Simulation summary

Tricarbonyl(trimethylenemethane)ruthenium adsorbed on a full inhibitor layer of benzotriazole (bound by benzotriazole + NH2* → C6H4N3* + NH3; 3.4 per nm²) on amorphous Si3N4 surface with 4.3 NH2 nm⁻² and 4.3 NH nm⁻² (1.16 nm² cell) was studied in transition-state theory on r2SCAN+rVV10 (remark: not checked against measurements; one patch of a glass that a learned potential made; the slab has a lower form; with estimated vibrations), where its Arrhenius activation energy of molecular desorption at 250 °C equals 0.50 eV, its log10 of the attempt frequency for molecular desorption in s⁻¹ at 250 °C equals 17.6, its decadic logarithm of the molecular desorption rate constant in s⁻¹ at 150 °C equals 11.6 and its decadic logarithm of the molecular desorption rate constant in s⁻¹ at 250 °C equals 12.8.

Within transition-state theory on r2SCAN+rVV10, TaCl5 adsorbed on a full inhibitor layer of (dimethylamino)trimethylsilane (bound by SiMe3(NMe2) + H* → SiC3H9* + C2H7N; 2.8 per nm²), less one molecule per cell, on amorphous SiO2 surface bearing 4.1 OH groups per nm² (1.45 nm² cell) (remark: not checked against measurements; one patch of a glass that a learned potential made; the slab has a lower form; with estimated vibrations) is found to have an Arrhenius activation energy of molecular desorption at 400 °C of 0.84 eV, a log10 of the attempt frequency for molecular desorption in s⁻¹ at 400 °C of 17.6, a decadic logarithm of the molecular desorption rate constant in s⁻¹ at 250 °C of 9.4, a decadic logarithm of the molecular desorption rate constant in s⁻¹ at 400 °C of 11.2 and a decadic logarithm of the molecular desorption rate constant in s⁻¹ at 550 °C of 12.4.

WCl5 adsorbed on a full inhibitor layer of butanethiol (bound by BuSH → C4H9* + S* + ½ H2; 2.7 per nm²), less one molecule per cell, on clean W(110) (1.48 nm² cell) was studied in transition-state theory on rev-vdW-DF2//r2SCAN+rVV10 (remark: not checked against measurements; with estimated vibrations), where its Arrhenius activation energy of molecular desorption at 400 °C equals 4.50 eV, its decadic logarithm of the molecular desorption rate constant in s⁻¹ at 250 °C equals -25.8, its decadic logarithm of the molecular desorption rate constant in s⁻¹ at 400 °C equals -16.1 and its decadic logarithm of the molecular desorption rate constant in s⁻¹ at 550 °C equals -10.0.

Within transition-state theory on rev-vdW-DF2//r2SCAN+rVV10, RuO4 adsorbed on a full inhibitor layer of CF3COOH (bound by CF3COOH → C2O2F3* + ½ H2; 6.1 per nm²), less one molecule per cell, on clean Cu(111) (1.48 nm² cell) (remark: not checked against measurements; the inhibitors move aside, over an unknown barrier; with estimated vibrations) is found to have an Arrhenius activation energy of molecular desorption at 250 °C of 2.38 eV, a decadic logarithm of the molecular desorption rate constant in s⁻¹ at 150 °C of -11.4, a decadic logarithm of the molecular desorption rate constant in s⁻¹ at 250 °C of -5.9 and a decadic logarithm of the molecular desorption rate constant in s⁻¹ at 350 °C of -2.3.

Within transition-state theory on optB88-vdW//r2SCAN+rVV10, HfCl4 adsorbed on a full inhibitor layer of (dimethylamino)trimethylsilane (bound by SiMe3(NMe2) → SiC5H14N* + ½ H2; 2.0 per nm²), less one molecule per cell, on clean Co(0001) (1.47 nm² cell) (remark: not checked against measurements; with estimated vibrations) is found to have an Arrhenius activation energy of molecular desorption at 250 °C of 2.30 eV, a decadic logarithm of the molecular desorption rate constant in s⁻¹ at 150 °C of -10.0, a decadic logarithm of the molecular desorption rate constant in s⁻¹ at 250 °C of -4.7 and a decadic logarithm of the molecular desorption rate constant in s⁻¹ at 350 °C of -1.1.

Within transition-state theory on optB88-vdW//r2SCAN+rVV10, Hf(NO3)4 adsorbed on amorphous MoO3 with 4.1 OH per nm² (a model of molybdenum's native oxide) (1.46 nm² cell) (remark: not checked against measurements; one patch of a glass that a learned potential made) is found to have an Arrhenius activation energy of molecular desorption at 250 °C of 1.26 eV, a decadic logarithm of the molecular desorption rate constant in s⁻¹ at 150 °C of 4.7, a decadic logarithm of the molecular desorption rate constant in s⁻¹ at 250 °C of 7.5, a decadic logarithm of the molecular desorption rate constant in s⁻¹ at 350 °C of 9.5 and a decadic logarithm of the molecular desorption rate constant in s⁻¹ at 450 °C of 10.9.

H2O adsorbed on a full inhibitor layer of acetic acid (bound by AcOH → C2H3O2* + ½ H2; 7.6 per nm²) on clean Ru(0001) (1.57 nm² cell) was studied in transition-state theory on r2SCAN+rVV10 (remark: this method missed its lab check on layers' densities and losses; includes a rearrangement of the surface), where its Arrhenius activation energy of molecular desorption at 250 °C equals 0.61 eV, its log10 of the attempt frequency for molecular desorption in s⁻¹ at 250 °C equals 17.3, its decadic logarithm of the molecular desorption rate constant in s⁻¹ at 150 °C equals 9.9, its decadic logarithm of the molecular desorption rate constant in s⁻¹ at 250 °C equals 11.3, its decadic logarithm of the molecular desorption rate constant in s⁻¹ at 350 °C equals 12.3 and its decadic logarithm of the molecular desorption rate constant in s⁻¹ at 450 °C equals 12.9.

Bis(diethylamino)silane adsorbed on a full inhibitor layer of (dimethylamino)trimethylsilane (bound by SiMe3(NMe2) → SiC5H14N* + ½ H2; 2.0 per nm²), less one molecule per cell, on clean Mo(110) (1.54 nm² cell) was studied in transition-state theory on rev-vdW-DF2//r2SCAN+rVV10 (remark: not checked against measurements; with estimated vibrations), where its Arrhenius activation energy of molecular desorption at 250 °C equals 3.08 eV, its decadic logarithm of the molecular desorption rate constant in s⁻¹ at 150 °C equals -16.5, its decadic logarithm of the molecular desorption rate constant in s⁻¹ at 250 °C equals -9.4 and its decadic logarithm of the molecular desorption rate constant in s⁻¹ at 350 °C equals -4.7.

Within transition-state theory on optB88-vdW//r2SCAN+rVV10, tetrakis(dimethylamido)hafnium adsorbed on a full inhibitor layer of ethanol (bound by EtOH + OH* → C2H5O* + H2O; 4.1 per nm²), less one molecule per cell, on amorphous TiO2 with 4.1 OH per nm² (1.46 nm² cell) (remark: not checked against measurements; one patch of a glass that a learned potential made; with estimated vibrations) is found to have an Arrhenius activation energy of molecular desorption at 250 °C of 1.78 eV, a decadic logarithm of the molecular desorption rate constant in s⁻¹ at 150 °C of 1.7, a decadic logarithm of the molecular desorption rate constant in s⁻¹ at 250 °C of 5.8 and a decadic logarithm of the molecular desorption rate constant in s⁻¹ at 350 °C of 8.5.

Within transition-state theory on optB88-vdW//r2SCAN+rVV10, tricarbonyl(trimethylenemethane)ruthenium adsorbed on a full inhibitor layer of trimethoxy(propyl)silane (bound by Si(nPr)(OMe)3 → SiC5H13O2* + CH3O*; 1.7 per nm²), less one molecule per cell, on bare TiN(100) (1.78 nm² cell) (remark: not checked against measurements; with estimated vibrations) is found to have an Arrhenius activation energy of molecular desorption at 250 °C of 1.54 eV, a decadic logarithm of the molecular desorption rate constant in s⁻¹ at 150 °C of 1.0, a decadic logarithm of the molecular desorption rate constant in s⁻¹ at 250 °C of 4.5 and a decadic logarithm of the molecular desorption rate constant in s⁻¹ at 350 °C of 6.9.

Within transition-state theory on optB88-vdW//r2SCAN+rVV10, (dimethylamino)trimethylsilane adsorbed on Si0.5Ge0.5(100), with OH on each dimer's Si and H on its Ge, on alternate sides of the row (1.22 nm² cell) (remark: not checked against measurements; one random arrangement of the alloy) is found to have an Arrhenius activation energy of molecular desorption at 250 °C of 0.89 eV, a decadic logarithm of the molecular desorption rate constant in s⁻¹ at 150 °C of 7.3, a decadic logarithm of the molecular desorption rate constant in s⁻¹ at 250 °C of 9.4, a decadic logarithm of the molecular desorption rate constant in s⁻¹ at 350 °C of 10.8 and a decadic logarithm of the molecular desorption rate constant in s⁻¹ at 450 °C of 11.7.

Within transition-state theory on rev-vdW-DF2//r2SCAN+rVV10, tricarbonyl(trimethylenemethane)ruthenium adsorbed on a full inhibitor layer of aniline (bound by aniline + OH* → C6H6N* + H2O; 2.3 per nm²), less one molecule per cell, on hydroxylated m-ZrO2(-111), bridging OH coverage 4.5 nm⁻² (1.33 nm² cell) (remark: not checked against measurements; with estimated vibrations) is found to have an Arrhenius activation energy of molecular desorption at 250 °C of 0.76 eV, a decadic logarithm of the molecular desorption rate constant in s⁻¹ at 150 °C of 7.9, a decadic logarithm of the molecular desorption rate constant in s⁻¹ at 250 °C of 9.6 and a decadic logarithm of the molecular desorption rate constant in s⁻¹ at 350 °C of 10.8.

Bis(ethylcyclopentadienyl)ruthenium adsorbed on a full inhibitor layer of (dimethylamino)trimethylsilane (bound by SiMe3(NMe2) + H* → SiC3H9* + C2H7N; 3.9 per nm²), less one molecule per cell, on amorphous Ta2O5 surface bearing 4.7 OH groups per nm² (1.27 nm² cell) was studied in transition-state theory on optB88-vdW//r2SCAN+rVV10 (remark: not checked against measurements; crowded by its periodic images; one patch of a glass that a learned potential made; the slab has a lower form; with estimated vibrations), where its Arrhenius activation energy of molecular desorption at 250 °C equals 0.89 eV, its decadic logarithm of the molecular desorption rate constant in s⁻¹ at 150 °C equals 7.6, its decadic logarithm of the molecular desorption rate constant in s⁻¹ at 250 °C equals 9.7 and its decadic logarithm of the molecular desorption rate constant in s⁻¹ at 350 °C equals 11.0.

Within transition-state theory on optB88-vdW//r2SCAN+rVV10, HfCl4 adsorbed on bare TiC(100) (1.21 nm² cell) (remark: not checked against measurements) is found to have an Arrhenius activation energy of molecular desorption at 250 °C of 2.57 eV, a decadic logarithm of the molecular desorption rate constant in s⁻¹ at 150 °C of -12.3, a decadic logarithm of the molecular desorption rate constant in s⁻¹ at 250 °C of -6.4, a decadic logarithm of the molecular desorption rate constant in s⁻¹ at 350 °C of -2.5 and a decadic logarithm of the molecular desorption rate constant in s⁻¹ at 450 °C of 0.4.

Within transition-state theory on r2SCAN+rVV10, Mo(CO)6 adsorbed on a full inhibitor layer of trichloro(propyl)silane (bound by Si(nPr)Cl3 + H* → SiC3H7Cl2* + HCl; 2.7 per nm²), less one molecule per cell, on amorphous Al2O3 surface bearing 7.2 OH groups per nm² (1.11 nm² cell) (remark: not checked against measurements; one patch of a glass that a learned potential made; the slab has a lower form; with estimated vibrations) is found to have an Arrhenius activation energy of molecular desorption at 250 °C of 0.71 eV, a log10 of the attempt frequency for molecular desorption in s⁻¹ at 250 °C of 16.4, a decadic logarithm of the molecular desorption rate constant in s⁻¹ at 150 °C of 7.9, a decadic logarithm of the molecular desorption rate constant in s⁻¹ at 250 °C of 9.6 and a decadic logarithm of the molecular desorption rate constant in s⁻¹ at 350 °C of 10.7.

(cyclopentadienyl)tris(dimethylamido)hafnium adsorbed on a full inhibitor layer of 3-hexyne (bound by hexyne + H* → C6H11*; 2.5 per nm²), less one molecule per cell, on amorphous HfO2 surface bearing 6.7 OH groups per nm² (1.19 nm² cell) was studied in transition-state theory on r2SCAN+rVV10 (remark: not checked against measurements; one patch of a glass that a learned potential made; with estimated vibrations), where its Arrhenius activation energy of molecular desorption at 250 °C equals 0.97 eV, its log10 of the attempt frequency for molecular desorption in s⁻¹ at 250 °C equals 19.1, its decadic logarithm of the molecular desorption rate constant in s⁻¹ at 150 °C equals 7.6, its decadic logarithm of the molecular desorption rate constant in s⁻¹ at 250 °C equals 9.8 and its decadic logarithm of the molecular desorption rate constant in s⁻¹ at 350 °C equals 11.3.